First-principles data

Crystal	Space group	Method	Remark	Energy of mixing ΔE_mix (reference states: TiRh₂Si and TiRh₂Ge, both in space group I4/mmm) [meV/atom]
Ti₂Rh₄SiGe	Cmmm	WC	doubtful: the cell and its end members may not have kept one structure	1.414